fluorinated monoclinic ZrO2(-111) with 18.0 × 10¹⁴ F atoms/cm², recoil ejection of O from the surface, O atom held by 3 O-Zr bonds to the surface, 1.89 Å below the outermost atom, recoil direction 50° from the outward normal with random open azimuth, 1.33 nm² cell, 0 K / r²SCAN / mean length of its O–Zr bonds with the surface prior to the kick 2.06 Å / Bader partial charge on the recoil oxygen atom before it is kicked -1.26 e / mean Bader charge on the bonded Zr neighbors before the kick 2.75 e